DFT results

Compound; Case; Functional; Remark; Ordinary component of the high-frequency dielectric tensor, E ⊥ c; ε∞ (E ∥ c)
wurtzite Ga0.75Sc0.25N with 12.5% Lu on the cation sublattice; stress-free, one quasi-random Ga30Sc12Lu6N48 cell; r2SCAN+rVV10; this method missed its lab check; 5.81; 6.02
wurtzite GaN with Mg on 12.5% of the cation sites and Mo on 4.17% of the cation sites; stress-free, one quasi-random Ga40Mg6Mo2N48 cell; DFT (PBEsol); the same calculation in r2SCAN+rVV10 missed its lab check; 6.35; 6.71
wurtzite Al0.75Sc0.25N with Be on 18.8% of the cation sites and compensating vacancies on 6.25% of the N sites; stress-free, one quasi-random Al27Sc12Be9N45 cell; DFT (r2SCAN); the same calculation in r2SCAN+rVV10 missed its lab check; 4.77; 5.01
wurtzite ZnO with 8.33% Be on the cation sublattice; (0001) film at -2% biaxial strain, one quasi-random Zn44Be4O48 cell; DFT (r2SCAN); the same calculation in r2SCAN+rVV10 missed its lab check; 4.11; 4.28
wurtzite GaN with 8.33% Sc on the cation sublattice; (0001) film at 0% biaxial strain, one quasi-random Ga44Sc4N48 cell; DFT (PBEsol); the same calculation in r2SCAN+rVV10 missed its lab check; 5.95; 6.14
wurtzite GaN with Sc on 8.33% of the cation sites; stress-free, one quasi-random Ga44Sc4N48 cell; DFT (LDA); the same calculation in r2SCAN+rVV10 missed its lab check; 5.79; 5.97
wurtzite GaN with 16.7% Lu on the cation sublattice; (0001) film at 0% biaxial strain, one quasi-random Ga40Lu8N48 cell; DFT (PBEsol); the same calculation in r2SCAN+rVV10 missed its lab check; 6.13; 6.31
wurtzite AlN with Sc on 33.3% of the cation sites, with the dopants filling adjacent basal planes in turn; stress-free, Al32Sc16N48 cell; r2SCAN+rVV10; this method missed its lab check; 5.07; 5.07
Zn/W co-substituted wurtzite GaN with cation-site fractions of 12.5% Zn and 4.17% W; stress-free, one quasi-random Ga40Zn6W2N48 cell; hybrid DFT (HSE06); the same calculation in r2SCAN+rVV10 missed its lab check; 5.38; 5.60
Mg/Si co-substituted wurtzite GaN with cation-site fractions of 16.7% Mg and 16.7% Si; (0001) film at -2% biaxial strain, one quasi-random Ga32Mg8Si8N48 cell; DFT (LDA); the same calculation in r2SCAN+rVV10 missed its lab check; 5.20; 5.52
Zn/Zr co-substituted wurtzite GaN with cation-site fractions of 12.5% Zn and 12.5% Zr; stress-free, one quasi-random Ga36Zn6Zr6N48 cell; hybrid DFT (HSE06); the same calculation in r2SCAN+rVV10 missed its lab check; 5.49; 5.68
wurtzite-structure Zn0.67Mg0.33O with 4.17% cation-site occupancy by yttrium and 2.08% charge-compensating metal-site vacancies; stress-free, one quasi-random Zn29Mg16Y2O48 cell; hybrid DFT (HSE06); the same calculation in r2SCAN+rVV10 missed its lab check; 3.31; 3.37
wurtzite GaN with 50% Sc on the cation sublattice; (0001) film at +2% biaxial strain, one quasi-random Ga24Sc24N48 cell; DFT (PBEsol); the same calculation in r2SCAN+rVV10 missed its lab check; 6.55; 6.94
wurtzite AlN with Mg on 16.7% of the cation sites and Zr on 16.7% of the cation sites; (0001) film at 0% biaxial strain, one quasi-random Al32Mg8Zr8N48 cell; r2SCAN+rVV10; this method missed its lab check; 4.93; 5.15
wurtzite AlN with Ca on 25% of the cation sites and Zr on 25% of the cation sites; stress-free, one quasi-random Al24Ca12Zr12N48 cell; DFT (r2SCAN); the same calculation in r2SCAN+rVV10 missed its lab check; 5.37; 5.54
wurtzite-type ZnO; (0001) film at -3% biaxial strain; DFT (PBEsol); the same calculation in r2SCAN+rVV10 missed its lab check; 5.28; 5.48
wurtzite AlN with Sr on 8.33% of the cation sites and Zr on 8.33% of the cation sites; stress-free, one quasi-random Al40Sr4Zr4N48 cell; hybrid DFT (HSE06); the same calculation in r2SCAN+rVV10 missed its lab check; 4.60; 4.80
wurtzite Al0.75Sc0.25N with 16.7% Y on the cation sublattice; stress-free, one quasi-random Al28Sc12Y8N48 cell; hybrid DFT (HSE06); the same calculation in r2SCAN+rVV10 missed its lab check; 4.95; 5.13
wurtzite AlN with Ca on 25% of the cation sites and Ti on 25% of the cation sites; stress-free, one quasi-random Al24Ca12Ti12N48 cell; DFT (LDA); the same calculation in r2SCAN+rVV10 missed its lab check; 6.01; 6.17
wurtzite GaN with Zr on 18.8% of the cation sites and compensating vacancies on 6.25% of the cation sites; stress-free, one quasi-random Ga36Zr9N48 cell; DFT (LDA); the same calculation in r2SCAN+rVV10 missed its lab check; 6.27; 6.47
w-AlN with 50% Sc on the cation sublattice, ordered as complete columns parallel to c; stress-free, Al24Sc24N48 cell; DFT (LDA); the same calculation in r2SCAN+rVV10 missed its lab check; 5.96; 6.63
Sr/Hf co-substituted wurtzite AlN with cation-site fractions of 4.17% Sr and 4.17% Hf; stress-free, one quasi-random Al44Sr2Hf2N48 cell; hybrid DFT (HSE06); the same calculation in r2SCAN+rVV10 missed its lab check; 4.34; 4.53
wz-Al0.67Sc0.33N alloyed with P at an anion fraction of 2.08%; stress-free, one quasi-random Al32Sc16PN47 cell; DFT (LDA); the same calculation in r2SCAN+rVV10 missed its lab check; 5.49; 5.84
wurtzite GaN with 33.3% La on the cation sublattice; (0001) film at +3% biaxial strain, one quasi-random Ga32La16N48 cell; DFT (r2SCAN); the same calculation in r2SCAN+rVV10 missed its lab check; 6.94; 6.73
Mg,O-codoped wurtzite Al0.67Sc0.33N with 2.08% of the cation sites occupied by Mg and 2.08% of the anion sites by O; stress-free, one quasi-random Al31Sc16MgN47O cell; DFT (r2SCAN); the same calculation in r2SCAN+rVV10 missed its lab check; 4.92; 5.15
wurtzite Al0.75Sc0.25N with Hf on 4.17% of the cation sites and C on 4.17% of the anion sites; stress-free, one quasi-random Al34Sc12Hf2C2N46 cell; DFT (r2SCAN); the same calculation in r2SCAN+rVV10 missed its lab check; 4.98; 5.33
wurtzite Al0.75Sc0.25N with In on 16.7% of the cation sites; stress-free, one quasi-random Al28Sc12In8N48 cell; DFT (r2SCAN); the same calculation in r2SCAN+rVV10 missed its lab check; 5.12; 5.36
wurtzite AlN with 4.17% Yb on the cation sublattice; stress-free, one quasi-random Al46Yb2N48 cell; DFT (LDA); the same calculation in r2SCAN+rVV10 missed its lab check; 4.59; 4.79
wurtzite Al0.67Sc0.33N with 16.7% La on the cation sublattice; stress-free, one quasi-random Al24Sc16La8N48 cell; DFT (r2SCAN); the same calculation in r2SCAN+rVV10 missed its lab check; 5.80; 5.91
wurtzite Al0.75Sc0.25N with 8.33% La on the cation sublattice; (0001) film at -3% biaxial strain, one quasi-random Al32Sc12La4N48 cell; DFT (PBEsol); the same calculation in r2SCAN+rVV10 missed its lab check; 5.80; 5.96
wurtzite-type AlN; (0001) film at 0% biaxial strain; DFT (LDA); the same calculation in r2SCAN+rVV10 missed its lab check; 4.44; 4.67
wurtzite Al0.67Sc0.33N with 2.08% B on the cation sublattice; stress-free, one quasi-random Al31Sc16BN48 cell; DFT (PBEsol); the same calculation in r2SCAN+rVV10 missed its lab check; 5.44; 5.77